Calculated properties

Within r2SCAN+rVV10, Ge15Te85 glass (remark: a learned potential made the glass; this method failed its lab check; its conductivities tend to be low) is found to have an Allen-Feldman thermal conductivity at 100 K of 0.123 W/m·K, an Allen-Feldman thermal conductivity at 150 K of 0.127 W/m·K, an Allen-Feldman thermal conductivity at 200 K of 0.129 W/m·K, an Allen-Feldman thermal conductivity at 250 K of 0.130 W/m·K, an Allen-Feldman thermal conductivity at 400 K of 0.130 W/m·K and an Allen-Feldman thermal conductivity at 500 K of 0.131 W/m·K.

47.1La2O3–52.9SrO glass (mol%) was studied in r2SCAN+rVV10 (remark: a learned potential made the glass; this method failed its lab check; its conductivities tend to be low), where its Allen-Feldman thermal conductivity at 600 K equals 0.734 W/m·K.

Ge46Si15Se34Te5 glass was studied in r2SCAN+rVV10 (remark: a learned potential made the glass; this method failed its lab check; its conductivities tend to be low), where its Allen-Feldman thermal conductivity at 100 K equals 0.186 W/m·K, its Allen-Feldman thermal conductivity at 150 K equals 0.201 W/m·K, its Allen-Feldman thermal conductivity at 200 K equals 0.208 W/m·K, its Allen-Feldman thermal conductivity at 250 K equals 0.212 W/m·K, its Allen-Feldman thermal conductivity at 400 K equals 0.216 W/m·K and its Allen-Feldman thermal conductivity at 500 K equals 0.217 W/m·K.

Within r2SCAN+rVV10, 71SnO2–29HfO2 glass (mol%) (remark: a learned potential made the glass; this method failed its lab check; its conductivities tend to be low) is found to have an Allen-Feldman thermal conductivity at 100 K of 0.417 W/m·K, an Allen-Feldman thermal conductivity at 150 K of 0.566 W/m·K, an Allen-Feldman thermal conductivity at 200 K of 0.675 W/m·K, an Allen-Feldman thermal conductivity at 250 K of 0.754 W/m·K, an Allen-Feldman thermal conductivity at 400 K of 0.881 W/m·K and an Allen-Feldman thermal conductivity at 500 K of 0.920 W/m·K.

Sb37Ge31Te27Se5 glass was studied in r2SCAN+rVV10 (remark: a learned potential made the glass; this method failed its lab check; its conductivities tend to be low), where its Allen-Feldman thermal conductivity at 100 K equals 0.149 W/m·K, its Allen-Feldman thermal conductivity at 150 K equals 0.156 W/m·K, its Allen-Feldman thermal conductivity at 200 K equals 0.158 W/m·K, its Allen-Feldman thermal conductivity at 250 K equals 0.159 W/m·K, its Allen-Feldman thermal conductivity at 400 K equals 0.161 W/m·K and its Allen-Feldman thermal conductivity at 500 K equals 0.161 W/m·K.

Within r2SCAN+rVV10, 41.8Ta2O5–25.5SrO–25.5ZrO2–7.1SiO2 glass (mol%) (remark: a learned potential made the glass; this method failed its lab check; its conductivities tend to be low) is found to have an Allen-Feldman thermal conductivity at 100 K of 0.348 W/m·K, an Allen-Feldman thermal conductivity at 150 K of 0.466 W/m·K, an Allen-Feldman thermal conductivity at 200 K of 0.552 W/m·K, an Allen-Feldman thermal conductivity at 250 K of 0.614 W/m·K, an Allen-Feldman thermal conductivity at 400 K of 0.719 W/m·K and an Allen-Feldman thermal conductivity at 500 K of 0.753 W/m·K.

Within r2SCAN+rVV10, amorphous Sb34Ge15Se51 (remark: a learned potential made the glass; this method failed its lab check; its conductivities tend to be low) is found to have an Allen-Feldman thermal conductivity at 600 K of 0.157 W/m·K.

amorphous Hf52Si28La14Ti6 oxide was studied in r2SCAN+rVV10 (remark: a learned potential made the glass; this method failed its lab check; its conductivities tend to be low), where its Allen-Feldman thermal conductivity at 600 K equals 0.813 W/m·K.

Within r2SCAN+rVV10, Ge47Te36Se17 glass (remark: a learned potential made the glass; this method failed its lab check; its conductivities tend to be low) is found to have an Allen-Feldman thermal conductivity at 100 K of 0.151 W/m·K, an Allen-Feldman thermal conductivity at 150 K of 0.159 W/m·K, an Allen-Feldman thermal conductivity at 200 K of 0.162 W/m·K, an Allen-Feldman thermal conductivity at 250 K of 0.164 W/m·K, an Allen-Feldman thermal conductivity at 400 K of 0.166 W/m·K and an Allen-Feldman thermal conductivity at 500 K of 0.166 W/m·K.

Within r2SCAN+rVV10, amorphous As35Ge23In10Se32 (remark: a learned potential made the glass; this method failed its lab check; its conductivities tend to be low) is found to have an Allen-Feldman thermal conductivity at 100 K of 0.165 W/m·K, an Allen-Feldman thermal conductivity at 150 K of 0.177 W/m·K, an Allen-Feldman thermal conductivity at 200 K of 0.182 W/m·K, an Allen-Feldman thermal conductivity at 250 K of 0.184 W/m·K, an Allen-Feldman thermal conductivity at 400 K of 0.187 W/m·K and an Allen-Feldman thermal conductivity at 500 K of 0.188 W/m·K.

85TiO2–15TeO2 glass (mol%) was studied in r2SCAN+rVV10 (remark: a learned potential made the glass; this method failed its lab check; its conductivities tend to be low), where its Allen-Feldman thermal conductivity at 100 K equals 0.460 W/m·K, its Allen-Feldman thermal conductivity at 150 K equals 0.673 W/m·K, its Allen-Feldman thermal conductivity at 200 K equals 0.828 W/m·K, its Allen-Feldman thermal conductivity at 250 K equals 0.940 W/m·K, its Allen-Feldman thermal conductivity at 400 K equals 1.12 W/m·K and its Allen-Feldman thermal conductivity at 500 K equals 1.18 W/m·K.

79.5HfO2–20.5Al2O3 glass (mol%) was studied in r2SCAN+rVV10 (remark: a learned potential made the glass; this method failed its lab check; its conductivities tend to be low), where its Allen-Feldman thermal conductivity at 100 K equals 0.374 W/m·K, its Allen-Feldman thermal conductivity at 150 K equals 0.540 W/m·K, its Allen-Feldman thermal conductivity at 200 K equals 0.675 W/m·K, its Allen-Feldman thermal conductivity at 250 K equals 0.776 W/m·K, its Allen-Feldman thermal conductivity at 400 K equals 0.947 W/m·K and its Allen-Feldman thermal conductivity at 500 K equals 1.00 W/m·K.

Si0.86Ca0.14O1.24N0.413 glass was studied in r2SCAN+rVV10 (remark: a learned potential made the glass; this method failed its lab check; its conductivities tend to be low), where its Allen-Feldman thermal conductivity at 100 K equals 0.419 W/m·K, its Allen-Feldman thermal conductivity at 150 K equals 0.606 W/m·K, its Allen-Feldman thermal conductivity at 200 K equals 0.739 W/m·K, its Allen-Feldman thermal conductivity at 250 K equals 0.836 W/m·K, its Allen-Feldman thermal conductivity at 400 K equals 1.01 W/m·K and its Allen-Feldman thermal conductivity at 500 K equals 1.07 W/m·K.

Within r2SCAN+rVV10, 74.2ZrO2–12.4Al2O3–13.5TiO2 glass (mol%) (remark: a learned potential made the glass; this method failed its lab check; its conductivities tend to be low) is found to have an Allen-Feldman thermal conductivity at 600 K of 1.26 W/m·K.

Within r2SCAN+rVV10, amorphous Ge42As7Te29Se22 (remark: a learned potential made the glass; this method failed its lab check; its conductivities tend to be low) is found to have an Allen-Feldman thermal conductivity at 100 K of 0.148 W/m·K, an Allen-Feldman thermal conductivity at 150 K of 0.155 W/m·K, an Allen-Feldman thermal conductivity at 200 K of 0.158 W/m·K, an Allen-Feldman thermal conductivity at 250 K of 0.160 W/m·K, an Allen-Feldman thermal conductivity at 400 K of 0.162 W/m·K and an Allen-Feldman thermal conductivity at 500 K of 0.162 W/m·K.

48.4SnO2–13.7In2O3–27.3ZnO–10.6Al2O3 glass (mol%) was studied in r2SCAN+rVV10 (remark: a learned potential made the glass; this method failed its lab check; its conductivities tend to be low), where its Allen-Feldman thermal conductivity at 100 K equals 0.419 W/m·K, its Allen-Feldman thermal conductivity at 150 K equals 0.558 W/m·K, its Allen-Feldman thermal conductivity at 200 K equals 0.657 W/m·K, its Allen-Feldman thermal conductivity at 250 K equals 0.726 W/m·K, its Allen-Feldman thermal conductivity at 400 K equals 0.836 W/m·K and its Allen-Feldman thermal conductivity at 500 K equals 0.869 W/m·K.

Within r2SCAN+rVV10, Si0.63Ba0.37O0.636N0.662 glass (remark: a learned potential made the glass; this method failed its lab check; its conductivities tend to be low) is found to have an Allen-Feldman thermal conductivity at 600 K of 0.672 W/m·K.

Within r2SCAN+rVV10, 67.1SiO2–22B2O3–11ZrO2 glass (mol%) (remark: a learned potential made the glass; this method failed its lab check; its conductivities tend to be low) is found to have an Allen-Feldman thermal conductivity at 600 K of 0.819 W/m·K.

Sb20Ge16Se64 glass was studied in r2SCAN+rVV10 (remark: a learned potential made the glass; this method failed its lab check; its conductivities tend to be low), where its Allen-Feldman thermal conductivity at 100 K equals 0.133 W/m·K, its Allen-Feldman thermal conductivity at 150 K equals 0.141 W/m·K, its Allen-Feldman thermal conductivity at 200 K equals 0.145 W/m·K, its Allen-Feldman thermal conductivity at 250 K equals 0.147 W/m·K, its Allen-Feldman thermal conductivity at 400 K equals 0.149 W/m·K and its Allen-Feldman thermal conductivity at 500 K equals 0.150 W/m·K.

Within r2SCAN+rVV10, 67.9SnO2–13.1In2O3–13.1ZnO–6Ga2O3 glass (mol%) (remark: a learned potential made the glass; this method failed its lab check; its conductivities tend to be low) is found to have an Allen-Feldman thermal conductivity at 100 K of 0.443 W/m·K, an Allen-Feldman thermal conductivity at 150 K of 0.593 W/m·K, an Allen-Feldman thermal conductivity at 200 K of 0.697 W/m·K, an Allen-Feldman thermal conductivity at 250 K of 0.770 W/m·K, an Allen-Feldman thermal conductivity at 400 K of 0.883 W/m·K and an Allen-Feldman thermal conductivity at 500 K of 0.917 W/m·K.

Within r2SCAN+rVV10, amorphous Si43N27H21C9 at 2.401 g/cm³ (remark: a learned potential made the glass; this method failed its lab check; its conductivities tend to be low) is found to have an Allen-Feldman thermal conductivity at 100 K of 0.372 W/m·K, an Allen-Feldman thermal conductivity at 150 K of 0.555 W/m·K, an Allen-Feldman thermal conductivity at 200 K of 0.685 W/m·K, an Allen-Feldman thermal conductivity at 250 K of 0.778 W/m·K, an Allen-Feldman thermal conductivity at 400 K of 0.935 W/m·K and an Allen-Feldman thermal conductivity at 500 K of 0.988 W/m·K.

Within r2SCAN+rVV10, 50Ta2O5–30Nb2O5–20Bi2O3 glass (mol%) (remark: a learned potential made the glass; this method failed its lab check; its conductivities tend to be low) is found to have an Allen-Feldman thermal conductivity at 600 K of 0.720 W/m·K.

Within r2SCAN+rVV10, 76.7SiO2–11.1Al2O3–12.2ZrO2 glass (mol%) (remark: a learned potential made the glass; this method failed its lab check; its conductivities tend to be low) is found to have an Allen-Feldman thermal conductivity at 600 K of 1.03 W/m·K.

Within r2SCAN+rVV10, 76Ta2O5–24La2O3 glass (mol%) (remark: a learned potential made the glass; this method failed its lab check; its conductivities tend to be low) is found to have an Allen-Feldman thermal conductivity at 600 K of 0.789 W/m·K.

40.7ZrO2–29.4HfO2–13Nb2O5–16.9SrO glass (mol%) was studied in r2SCAN+rVV10 (remark: a learned potential made the glass; this method failed its lab check; its conductivities tend to be low), where its Allen-Feldman thermal conductivity at 100 K equals 0.410 W/m·K, its Allen-Feldman thermal conductivity at 150 K equals 0.563 W/m·K, its Allen-Feldman thermal conductivity at 200 K equals 0.674 W/m·K, its Allen-Feldman thermal conductivity at 250 K equals 0.753 W/m·K, its Allen-Feldman thermal conductivity at 400 K equals 0.881 W/m·K and its Allen-Feldman thermal conductivity at 500 K equals 0.920 W/m·K.

B37N31Si17H15 glass (density 2.636 g/cm³) was studied in r2SCAN+rVV10 (remark: a learned potential made the glass; this method failed its lab check; its conductivities tend to be low), where its Allen-Feldman thermal conductivity at 100 K equals 0.407 W/m·K, its Allen-Feldman thermal conductivity at 150 K equals 0.670 W/m·K, its Allen-Feldman thermal conductivity at 200 K equals 0.892 W/m·K, its Allen-Feldman thermal conductivity at 250 K equals 1.07 W/m·K, its Allen-Feldman thermal conductivity at 400 K equals 1.40 W/m·K and its Allen-Feldman thermal conductivity at 500 K equals 1.53 W/m·K.

94SiO2–6ZnO glass (mol%) was studied in r2SCAN+rVV10 (remark: a learned potential made the glass; the cells have voids; this method failed its lab check; its conductivities tend to be low), where its Allen-Feldman thermal conductivity at 100 K equals 0.442 W/m·K, its Allen-Feldman thermal conductivity at 150 K equals 0.613 W/m·K, its Allen-Feldman thermal conductivity at 200 K equals 0.734 W/m·K, its Allen-Feldman thermal conductivity at 250 K equals 0.822 W/m·K, its Allen-Feldman thermal conductivity at 400 K equals 0.982 W/m·K and its Allen-Feldman thermal conductivity at 500 K equals 1.04 W/m·K.

Within r2SCAN+rVV10, 85Ta2O5–15Al2O3 glass (mol%) (remark: a learned potential made the glass; this method failed its lab check; its conductivities tend to be low) is found to have an Allen-Feldman thermal conductivity at 600 K of 0.800 W/m·K.

87.2HfO2–10.3MgO–2.6La2O3 glass (mol%) was studied in r2SCAN+rVV10 (remark: a learned potential made the glass; this method failed its lab check; its conductivities tend to be low), where its Allen-Feldman thermal conductivity at 100 K equals 0.410 W/m·K, its Allen-Feldman thermal conductivity at 150 K equals 0.569 W/m·K, its Allen-Feldman thermal conductivity at 200 K equals 0.691 W/m·K, its Allen-Feldman thermal conductivity at 250 K equals 0.780 W/m·K, its Allen-Feldman thermal conductivity at 400 K equals 0.923 W/m·K and its Allen-Feldman thermal conductivity at 500 K equals 0.966 W/m·K.

53.2La2O3–19.8Al2O3–19.8TiO2–7.2Nb2O5 glass (mol%) was studied in r2SCAN+rVV10 (remark: a learned potential made the glass; this method failed its lab check; its conductivities tend to be low), where its Allen-Feldman thermal conductivity at 100 K equals 0.398 W/m·K, its Allen-Feldman thermal conductivity at 150 K equals 0.538 W/m·K, its Allen-Feldman thermal conductivity at 200 K equals 0.637 W/m·K, its Allen-Feldman thermal conductivity at 250 K equals 0.705 W/m·K, its Allen-Feldman thermal conductivity at 400 K equals 0.812 W/m·K and its Allen-Feldman thermal conductivity at 500 K equals 0.845 W/m·K.

73.9In2O3–26.1SiO2 glass (mol%) was studied in r2SCAN+rVV10 (remark: a learned potential made the glass; this method failed its lab check; its conductivities tend to be low), where its Allen-Feldman thermal conductivity at 600 K equals 0.799 W/m·K.

82.8SiO2–7.5K2O–9.7MgO glass (mol%) was studied in r2SCAN+rVV10 (remark: a learned potential made the glass; the cells have voids; this method failed its lab check; its conductivities tend to be low), where its Allen-Feldman thermal conductivity at 600 K equals 0.979 W/m·K.